First-principles data

| compound | symmetry | theory | E_f [eV atom⁻¹] |
|---|---|---|---|
| Cd2V2O7 | I41md | r2SCAN+U | -2.02 |
| CuV2O6 | P-1 | DFT-HSE06 | -2.03 |
| K2MgO2 | Ibam | DFT-r2SCAN | -1.89 |
| ordered Ga0.2Al0.8N | P6_3mc | r2SCAN+rVV10 | -1.48 |
| LiScU2O4Cl8 | C2/m | r2SCAN+rVV10 | -2.54 |
| Rb2MgZn2Si2H10 | P-1 | DFT-r2SCAN | -0.16 |
| Li4NBr | P4/mmm | DFT-r2SCAN | -0.86 |
| KGaSe2 | C2/c | DFT-r2SCAN | -1.14 |